| formula | symmetry | system | measured | functional | result |
|---|---|---|---|---|---|
| Cs3K2AgSb2 | R-3m | - | - | DFT-PBEsol | lowest optical phonon at the zone centre (negative if imaginary) 34.50 cm⁻¹; mean electronic relative permittivity 7.242; long-wavelength refractive index (mean over directions) 2.691 |
| YAlO2S | P4mm | on the lattice of BiAlO2S | - | DFT-PBEsol | lowest optical phonon at the zone centre (negative if imaginary) 182.7 cm⁻¹ |
| Ge2STeSe2 | Cm | - | - | HSE06+D3(BJ) | lowest optical phonon at the zone centre (negative if imaginary) 60.99 cm⁻¹ |
| ZrNbRe2 | P4/mmm | +3.38% shear deformation between [100] and [001] | - | DFT-HSE06 | lowest optical phonon at the zone centre (negative if imaginary) 127.6 cm⁻¹ |
| GeSi5C2 | Pmm2 | - | - | DFT-HSE06 | lowest optical phonon at the zone centre (negative if imaginary) 103.1 cm⁻¹ |
| In3GaAl2N6 | P3m1 | - | - | r2SCAN+D3(BJ)-ATM | lowest optical phonon at the zone centre (negative if imaginary) 54.37 cm⁻¹ |
| FePt2Ni | P4/mmm | +1% biaxial strain in the (001) plane | - | DFT-r2SCAN | lowest optical phonon at the zone centre (negative if imaginary) 102.4 cm⁻¹ |
| WRuNi2 | I-4m2 | - | - | DFT-HSE06 | lowest optical phonon at the zone centre (negative if imaginary) 129.2 cm⁻¹ |
| In2PAs | P3m1 | - | - | SevenNet-0 (machine-learned potential) | lowest optical phonon at the zone centre (negative if imaginary) 37.27 cm⁻¹ |
| Cu3Al3SiSe8 | P-4 | - | - | PET-OMAD-S (machine-learned potential) | lowest optical phonon at the zone centre (negative if imaginary) 54.25 cm⁻¹ |
| rock-salt GaN | Fm-3m | -3% biaxial strain in the (111) plane | - | DFT-PBEsol | lowest optical phonon at the zone centre (negative if imaginary) 301.3 cm⁻¹ |
| Ti3InN | Pm-3m | - | - | DFT-PBEsol | lowest optical phonon at the zone centre (negative if imaginary) 170.8 cm⁻¹ |
| IrS2 | P42/mnm | - | - | DFT-r2SCAN | lowest optical phonon at the zone centre (negative if imaginary) -87.18 cm⁻¹ |
| Li3AuCl4 | R3m | - | - | DFT-PBEsol | lowest optical phonon at the zone centre (negative if imaginary) -63.53 cm⁻¹; mean electronic relative permittivity 3.211; long-wavelength refractive index (mean over directions) 1.792 |
| Ga2PAs | R-3m | - | GaP0.5As0.5 (alloy, F-43m): thermal conductivity = 0.14 W/(cm K) (polycrystal, 273 K, Te-, Se- or Si-doped, n = 2-4e18 cm-3) | DFT-PBEsol | lowest optical phonon at the zone centre (negative if imaginary) 46.91 cm⁻¹; mean lattice thermal conductivity at 300 K 28.18 W/(m K); lattice thermal conductivity across the c axis at 300 K 29.22 W/(m K); lattice thermal conductivity along the c axis at 300 K 26.11 W/(m K); mean lattice thermal conductivity at 300 K with a single isotope of each element 28.91 W/(m K) |
| Be2C3 | Pnnm | +1.2% axial strain in the [010] direction | - | DFT-r2SCAN | lowest optical phonon at the zone centre (negative if imaginary) 264.2 cm⁻¹; mean electronic relative permittivity 6.872; long-wavelength refractive index (mean over directions) 2.622 |